Q: What does GGA-PBEsol give for Hf2ZrN [C2, monoclinic]?
A: The volume is 17 Å³ per atom.

Q: What does GGA-PBEsol give for V4Ir6AlIn [I4/mmm, tetragonal]?
A: The transverse speed of sound in a polycrystal is 2.899 km/s and the elastic Debye temperature is 399.8 K.